{"compound": "Si(100)-(2×1), with one NH2 and one H on each dimer, and every NH2 on the same side of the row", "system": "band of the symmetric N-H stretch of NH2 bonded to Hf and Si (one mode per cell) at the reacting site after the step N-H* + HfCl4 → N-HfCl3* + HCl, 1.2 nm² cell", "method": "rev-vdW-DF2", "remark": "not checked against measurements; the product may have lower forms", "surface-normal component of the infrared intensity per cell [km/mol]": 4.0}
{"compound": "(101) surface of α-cristobalite SiO2 with 4.9 Q³ silanols/nm²", "system": "band of the umbrella of CH3 bonded to N (mixed with the antisymmetric deformation of CH3 bonded to Si; 2 modes per cell) at the reacting site after the step O-H* + SiMe2(NMe2)2 → O-SiMe2(NMe2)* + HNMe2, 1.6 nm² cell", "method": "rev-vdW-DF2", "remark": "not checked against measurements; the product may have lower forms", "surface-normal component of the infrared intensity per cell [km/mol]": 2.7}